- Ta2GaN (P63/mmc), dilute H solute: PBEsol solution energy of H on the N site -0.61 eV, enthalpy of solution of H substituting for N at the solubility limit -0.53 eV, H_N defect relaxation volume ΔV_rel 0.0 Å3
- MgN₃Ta₂ (P6₃/mcm, hexagonal), dilute-limit H incorporation: r²SCAN solution energy of H on the N site 1.62 eV, enthalpy of solution of H substituting for N at the solubility limit 2.02 eV, H_N defect relaxation volume ΔV_rel 1.1 Å3